Calculated properties

Pca2_1 Hf0.5Zr0.5O2 (011) slab in vacuum (8 cation layers), polarized along c, alternating planes of hafnium and zirconium, ion pairs added at 1 per 37 Å², F⁻ on the positive face and H⁺ on the negative face by PBEsol on r2SCAN+rVV10 geometries (remark: not checked against measurements; sensitive to the arrangement of H) → E_vac at the face with positive polarisation charge referenced to E_vac at the face with negative polarisation charge 2.33 eV
gas-phase reaction BH3 → BH2 + H by r2SCAN+rVV10//PBE0-D3(BJ) (remark: not checked against measurements) → reaction enthalpy at 298 K 420.8 kJ mol⁻¹
the gas-phase dissociative electron attachment e⁻ + SbF3 → SbF2⁻ + F by r2SCAN-D4//ωB97X-D3(BJ) (remark: not checked against measurements) → thermochemical reaction threshold ΔE(0 K) 3.70 eV
otherwise H-passivated Si(001)-2×1 surface, reaction CH3* + H* → CH4(g) (recombinative desorption) at neighbouring atoms of two dimers in one row (Si-CH3 and Ge-H), surface supercell of 2.36 nm² by transition-state theory on HSE06-D3(BJ)//r2SCAN+rVV10 with a ωB97M-V cluster correction (remark: r2SCAN+rVV10 missed its lab check on barriers; a state with two lone dangling bonds may have a lower, spin-polarized form) → lg(k/s⁻¹) at 400 °C -9.4, lg(k/s⁻¹) at 600 °C -4.2, lg(k/s⁻¹) at 800 °C -0.9, lg(k/s⁻¹) at 1000 °C 1.3